{"compound": "MgO", "space_group": "Fm-3m", "system": "300 K, relaxation-time approximation", "method": "PBEsol (partly with r²SCAN force constants) + Boltzmann transport (3- and 4-phonon and isotope scattering)", "phonon frequency (below which 10% of the heat is carried) [THz]": 1.2, "phonon frequency (below which 50% of the heat is carried) [THz]": 6.5, "phonon frequency (below which 90% of the heat is carried) [THz]": 12}
{"compound": "Si₂Cl₆* on Si-terminated IrSi(011) (setting with b < a < c)", "method": "optB88-vdW//rev-vdW-DF2", "remark": "the same calculation in rev-vdW-DF2 missed its lab check", "adsorption energy (negative if bound) [eV]": -0.72, "formation energy (against HCl(g), SiH4(g) and H2(g)) [eV]": -5.63}